At the DFT (PBEsol) level, tin incorporated on the magnesium sublattice in MgAl₂O₄ spinel [Fd3̄m] (1 out of 8) shows a calculated widest band gap in the vicinity of the Fermi level of 3.073 eV and a calculated occupied-unoccupied gap of 2.148 eV.
At the DFT-LDA level, indium incorporated on the molybdenum sublattice (site 1 of 2) in TiP-type MoC (1 out of 16) (remark: doubtful: it includes the strain energy of another functional's geometry) shows an energy of substitution of 5.7 eV.
According to DFT (r2SCAN), a (110) film of CaScAu4 (about 10 Å thick) has a workfunction of 3.6 eV.
According to vdW-DF-cx, a (11-20) film of Ti2SnN (about 8 Å thick (on the ordered crystal's own axes), with Si for the outermost Sn) has a density of states within about 0.2 eV of the Fermi energy of 0.613 states/eV per atom, a near-EF spin polarization of -1.93 % and a largest atomic spin magnetic moment of 0.083 Bohr magnetons.
At the DFT (PBEsol) level, aluminum incorporated on the indium sublattice in titanium indium tin carbide Ti₄InSnC₂ [P6̄m2] (1 out of 4) shows a density of states within about 0.4 eV of the Fermi energy of 0.415 states/eV per atom.
According to hybrid DFT (HSE06), a (11-20) film of IrCo2Ni (about 8 Å thick, with Rh for the outermost Co) has a magnetic moment per atom of 1.3 μ_B/atom.
At the DFT (PBEsol) level, the strontium nickel germanide SrNi₂Ge [R3̄m] shows a density of states within about 0.2 eV of the Fermi energy of 0.631 states/eV per atom, an average vF of 4.894 10⁵ m/s, a G_Hill of 35.73 GPa, a polycrystalline Young's modulus (Hill) of 93.25 GPa, an elastic stiffness constant C11 of 193.5 GPa and an elastic stiffness constant C12 of 76.97 GPa.
At the hybrid DFT (HSE06) level, a sheet of Sn2HfF8 shows an IP of 7.2 eV.
According to SCAN+rVV10, a neutral oxygen vacancy defect (site 5 of 5) in NiSe₂V₂O₁₀ [P1̄] (30-atom host supercell, chemical potentials taken from the elemental phases) (remark: doubtful: it includes the strain energy of another functional's geometry) has a formation energy of 3.6 eV.
According to TASK, Sb substituting for S (site 3 of 7) in Cd4HgZn2S7 [Cm] (1 in 21) has a total spin moment ms of the cell of 1 Bohr magnetons and a largest atomic spin magnetic moment of 0.289 Bohr magnetons.
According to r2SCAN+SOC, the (101) surface plane of Ti-Nb-Ru compound Ti₂NbRu₃ [P4/mmm] (8.7-Å-thick slab) has a workfunction of 3.8 eV.
According to HSE06+D3(BJ), the tungsten vanadium tin sulfide W₂VSnS₈ [Imm2] has a magnetic moment per atom of 0.1 μ_B/atom.
At the DFT (PBEsol) level, a neutral Sn vacancy in Au3InGaSn [P21/m] (24-atom cell, from the pure elements) shows a formation energy of 1.2 eV.
At the DFT (r2SCAN) level, the Fe-Co-Ni compound Fe₂CoNi₄ [R3m] shows a heat of formation of 0.0 eV/atom.
At the DFT (PBEsol) level, the (100) surface plane of Ga₃Al₂P₃Sb₂ [Imm2] (6.1-Å-thick slab) shows an IP of 5.2 eV.
According to MS0, Ba₂AgSbO₆ [I4/m] (remark: doubtful) has a mh* (harmonic average over directions) of 2.206 m0.
According to hybrid DFT (HSE06), manganese incorporated on the antimony sublattice in Sc₃Sb₂Te [C2/m] (1 out of 10) has an energy of substitution of 5.9 eV.
At the DFT (PBEsol) level, a (110) slab of BAs (≈12-Å-thick layer) (remark: doubtful: the gap is so narrow that the bands may be crossed or inverted) shows a calculated electronic band gap of 0.1 eV.
At the DFT (PBEsol) level, gallium incorporated on the germanium sublattice in Sr₃GeO₅ [I4/mcm] (1 out of 4) shows a calculated widest band gap in the vicinity of the Fermi level of 3.153 eV and a calculated occupied-unoccupied gap of 0.000 eV.
At the HISS level, the (110) surface plane of scandium gallium oxide Sc₃GaO [Cmcm] (12.7-Å-thick slab) shows a density of states within about 0.2 eV of the Fermi energy of 0.458 states/eV per atom.
According to r2SCAN+SOC, Ti3Pt [Pm-3n] has a density of states within about 0.4 eV of the Fermi energy of 1.162 states/eV per atom.
According to SevenNet-0+D3(BJ) (machine-learned potential), a 2D slab of Sb₆Se₂Te₇ [Cm] (1-layer) has a heat of formation of -0.1 eV/atom.
According to v2-sregTM, the (001) surface of PdHg [P213] (10.4 Å film) has a workfunction of 4.6 eV.
At the v2-sregTM level, a neutral rhodium vacancy defect (next to 2 Pd, 8 Rh and 2 Ru) in Ru-Rh-Pd compound RuRh₆Pd [P4/mmm] (supercell size: 32 atoms) shows a density of states within about 0.4 eV of the Fermi energy of 1.282 states/eV per atom.